With GW (G0W0 from HSE06), we obtain for Na2ZnF4 (I4/mmm) a calculated minimum direct band gap of 9.936 eV.

Calculations on Nb2CoAl3 (R-3m) with SevenNet-l3i5 (machine-learned potential) yield a single-crystal elastic constant C44 of 80.90 GPa, a Poisson's ratio (Voigt–Reuss–Hill average) of 0.290, a longitudinal wave velocity of the polycrystalline aggregate of 6.636 km s⁻¹, a polycrystalline shear wave velocity of 3.607 km s⁻¹ and an elastic-constant Debye temperature T_D of 487.2 K.

Calculations on LiVPO5 (Aem2) with r²SCAN yield a volume per atom of 10.8 A^3/atom.

With PBEsol, we obtain for Cs2OsCl2Br4 (I4/mmm) a magnetic moment per atom of 0.22 μB/atom.

With PET-OMat-S (machine-learned potential), we obtain for Ag2CdSiS3Te (Pm) a polycrystalline shear wave velocity of 1.742 km s⁻¹ and an elastic-constant Debye temperature T_D of 199.3 K.

Calculations on BeCd3S4 (I-42m) with LDA yield a direction-averaged hole mass m_h (harmonic mean) of 0.343 m0.

With optB88-vdW, we obtain for Cs2ZnSi (Cmcm) a direction-averaged hole mass m_h (harmonic mean) of 0.530 m0.

Calculations on MgTiAg4 (Cmmm) (under uniaxial strain of -1.5% in the [100] direction) with HSE12 yield an electronic density of states near the Fermi level (within about 0.2 eV) of 0.265 states/eV per atom, a ΔE vs. the undeformed cell of 2.138 meV per atom and a uniaxial normal stress (compression negative) of -2.580 GPa.

With SOGGA11, we obtain for yavapaiite-type SrGeP2O8 (C2/m) a calculated bandgap of 4.49 eV.

With PBEsol+DMFT, we obtain for ε-Ti2N a highest long-lived on-site d-electron moment in the paramagnetic (PM) phase of 0.112 Bohr magnetons, a largest instantaneous d-shell magnetic moment of 1.562 Bohr magnetons and a quasiparticle mass enhancement factor m*/m_b of 1.185.

With HSE06, we obtain for BaLuTe2H (P4/mmm) (in the BaLuTe2F lattice) a calculated minimum direct band gap of 1.611 eV, a Voigt–Reuss–Hill shear modulus of 25.25 GPa, a Hill-averaged Young's modulus of 61.85 GPa, a single-crystal elastic constant C33 of 74.47 GPa, a single-crystal elastic constant C44 of 16.48 GPa and a Poisson's ratio (Voigt–Reuss–Hill average) of 0.224.

With LAK, we obtain for Ga7N3Sb2As2 (P1) a median ħω of optical transitions of 4.194 eV.

Calculations on FeCo2B (Pnma) with SOGGA (remark: doubtful: it includes the strain energy of another functional's geometry) yield a formation energy from the elements of -0.27 eV/atom.

With LDA, we obtain for Mg2Sc2Co (I4/mmm) (2 GPa) a calculated bandgap of 0.00 eV.

With LDA, we obtain for 2H-MoTe2 (+1.5% shear deformation between [11-20] and [0001]) a ΔE vs. the undeformed cell of 0.471 meV per atom and a stress in shear of 0.409 GPa.

With LAK, we obtain for Fe6GeO8 (Fm-3m) (6 GPa) a magnetic moment per atom of 1.11 μB/atom.